Q: What does transition-state theory on rev-vdW-DF2//r2SCAN+rVV10 give for the reaction WF6 → WF5* + F* at a full inhibitor layer of acetic acid (bound by AcOH + NH2* → C2H3O2* + NH3; 4.3 per nm²) on amorphous Si3N4 with 4.3 NH2 and 4.3 NH per nm² (1.16 nm² cell, gas at 10 Pa) (remark: not checked against measurements; its edge-sharing tetrahedra may be unusually reactive; one patch of a glass that a learned potential made; the product can fall back, so it assumes a further step that takes 1 s; the slab has a lower form; with estimated vibrations)?
A: The base-10 logarithm of the per-site net rate in s⁻¹ at 250 °C, assuming no competing reactions is -7.4, the base-10 logarithm of the per-site net rate in s⁻¹ at 400 °C, assuming no competing reactions is -8.5 and the base-10 logarithm of the per-site net rate in s⁻¹ at 550 °C, assuming no competing reactions is -9.2.

Q: What does transition-state theory on r2SCAN+rVV10 give for the reaction MoO2Cl* + H2 → (MoO2Cl·H2)* (with its H-H bond parted) on TiN(111), with a full layer of O in the places of the next N, and H on one O in three, carrying the product of O-H* + MoO2Cl2 → O-MoO2Cl* + HCl (0.93 nm² cell, gas at 10 Pa) (remark: not checked against measurements; includes a surface proton's move; other bonds change too; with estimated vibrations)?
A: The base-10 logarithm of the per-site net rate in s⁻¹ at 150 °C, assuming no competing reactions is -19.7, the base-10 logarithm of the per-site net rate in s⁻¹ at 250 °C, assuming no competing reactions is -15.5, the base-10 logarithm of the per-site net rate in s⁻¹ at 350 °C, assuming no competing reactions is -12.6 and the base-10 logarithm of the per-site net rate in s⁻¹ at 450 °C, assuming no competing reactions is -10.5.

Q: What does transition-state theory on rev-vdW-DF2//r2SCAN+rVV10 give for the reaction O-H* + Hf(OtBu)4 → O-Hf(OtBu)3* + tBuOH (Hf(OtBu)4 = tetrakis(tert-butoxo)hafnium) at a full inhibitor layer of acetic acid (bound by AcOH + OH* → C2H3O2* + H2O; 3.4 per nm²) on a-SiO<sub>2</sub> slab with 4.1 surface OH per nm² (1.45 nm² periodic slab, gas held at 10 Pa) (remark: not checked against measurements; an unconfirmed saddle; one patch of a glass that a learned potential made; the separated products may be too high; the slab has a lower form; with estimated vibrations)?
A: The base-10 logarithm of the per-site net rate in s⁻¹ at 150 °C, assuming no competing reactions is -5.2, the base-10 logarithm of the per-site net rate in s⁻¹ at 250 °C, assuming no competing reactions is -5.3 and the base-10 logarithm of the per-site net rate in s⁻¹ at 350 °C, assuming no competing reactions is -5.3.

Task: estimate the transition-state theory on r2SCAN+rVV10 result for the reaction [C6H5N]H* + MoO2Cl2 → [C6H5N]MoOCl2(OH)* at a full inhibitor layer of aniline (bound by aniline + OH* → C6H6N* + H2O; 3.9 per nm²) on a-Ta<sub>2</sub>O<sub>5</sub> slab with 4.7 surface OH per nm² (1.27 nm² periodic slab, gas held at 10 Pa) (remark: not checked against measurements; one patch of a glass that a learned potential made; the product can fall back, so it assumes a further step that takes 1 s; the slab has a lower form; with estimated vibrations).
Answer: base-10 logarithm of the per-site net rate in s⁻¹ at 250 °C, assuming no competing reactions -18.2, base-10 logarithm of the per-site net rate in s⁻¹ at 400 °C, assuming no competing reactions -17.4 and base-10 logarithm of the per-site net rate in s⁻¹ at 550 °C, assuming no competing reactions -17.0

Q: What does transition-state theory on rev-vdW-DF2//r2SCAN+rVV10 give for the reaction [C2H3O2]* + HfCp(OMe)3 → OMe* + [C2H3O2]Hf(C5H5)(OMe)2* (HfCp(OMe)3 = (cyclopentadienyl)trimethoxohafnium) at a full inhibitor layer of acetic acid (bound by AcOH → C2H3O2* + ½ H2; 7.6 per nm²), less one molecule per cell, on clean ruthenium (0001) surface (1.57 nm² periodic slab, gas held at 10 Pa) (remark: not checked against measurements; from a constrained structure, not a true saddle; the product can fall back, so it assumes a further step that takes 1 s; with estimated vibrations)?
A: The base-10 logarithm of the per-site net rate in s⁻¹ at 150 °C, assuming no competing reactions is -20.8, the base-10 logarithm of the per-site net rate in s⁻¹ at 250 °C, assuming no competing reactions is -20.6 and the base-10 logarithm of the per-site net rate in s⁻¹ at 350 °C, assuming no competing reactions is -20.4.

Q: What does transition-state theory on optB88-vdW//r2SCAN+rVV10 give for the reaction [C4H11O3P]* + Ru(tmm)(CO)3 → [C4H11O3P]Ru(tmm)(CO)2* + CO (Ru(tmm)(CO)3 = tricarbonyl(trimethylenemethane)ruthenium) at a full inhibitor layer of butylphosphonic acid (bound by BuPO3H2 + OH* → PC4H10O3* + H2O; 4.5 per nm²) on hydroxylated m-ZrO<sub>2</sub>(-111) with 4.5 × 10¹⁴ bridging OH/cm² (1.33 nm² periodic slab, gas held at 10 Pa) (remark: not checked against measurements; an unconfirmed saddle; the reference layer relaxed to a lower form; the separated products may be too high; with estimated vibrations)?
A: The base-10 logarithm of the per-site net rate in s⁻¹ at 150 °C, assuming no competing reactions is -20.5, the base-10 logarithm of the per-site net rate in s⁻¹ at 250 °C, assuming no competing reactions is -16.5 and the base-10 logarithm of the per-site net rate in s⁻¹ at 350 °C, assuming no competing reactions is -13.8.

Q: What does transition-state theory on rev-vdW-DF2//r2SCAN+rVV10 give for the reaction [C2H3O2]* + HfCpCl3 → Cl* + [C2H3O2]Hf(C5H5)Cl2* (HfCpCl3 = trichloro(cyclopentadienyl)hafnium) at a full inhibitor layer of acetic acid (bound by AcOH → C2H3O2* + ½ H2; 7.4 per nm²), less one molecule per cell, on clean tungsten (110) surface (1.48 nm² periodic slab, gas held at 10 Pa) (remark: not checked against measurements; a product has no bond to the surface, and might desorb; an unconfirmed saddle; the product can fall back, so it assumes a further step that takes 1 s; with estimated vibrations)?
A: The base-10 logarithm of the per-site net rate in s⁻¹ at 150 °C, assuming no competing reactions is -27.8, the base-10 logarithm of the per-site net rate in s⁻¹ at 250 °C, assuming no competing reactions is -22.9 and the base-10 logarithm of the per-site net rate in s⁻¹ at 350 °C, assuming no competing reactions is -19.4.

Q: What does transition-state theory on rev-vdW-DF2//r2SCAN+rVV10 give for the reaction [C5H7O2]* + Mo(PhEt)2 → [C5H7O2]Mo(PhEt)* + PhEt (Mo(PhEt)2 = bis(ethylbenzene)molybdenum) at a full inhibitor layer of acetylacetone (enol) (bound by Hacac + OH* → C5H7O2* + H2O; 3.6 per nm²) on a-Al<sub>2</sub>O<sub>3</sub> slab with 7.2 surface OH per nm² (1.11 nm² periodic slab, gas held at 10 Pa) (remark: not checked against measurements; crowded by its periodic images; from a constrained structure, not a true saddle; one patch of a glass that a learned potential made; the slab has a lower form; the top may be a constrained point on the way into the layer; the true top may be higher; with estimated vibrations)?
A: The base-10 logarithm of the per-site net rate in s⁻¹ at 150 °C, assuming no competing reactions is -23.6, the base-10 logarithm of the per-site net rate in s⁻¹ at 250 °C, assuming no competing reactions is -19.5 and the base-10 logarithm of the per-site net rate in s⁻¹ at 350 °C, assuming no competing reactions is -16.8.